DFT results

Task: estimate the WC result for Sc3ZnAlIn (I4/mmm) (remark: doubtful: it includes the strain energy of another functional's geometry).
Answer: alloy formation enthalpy from the P4/mmm parent compounds Sc3ZnAl2 and Sc3ZnIn2 12.85 meV atom⁻¹